Simulation summary

DFT-PBEsol run on CaYNO in P4/mmm finished: E_f = -2.43 eV per atom
DFT-PBEsol run on Cd5HgS4Se2 in P3m1 finished: E_f = -0.54 eV per atom
DFT-PBEsol run on sodium lithium selenide Na3LiSe2 in P-4m2 finished: E_f = -1.05 eV per atom
GAM run on YIr4In in F-43m finished: E_f = -0.24 eV per atom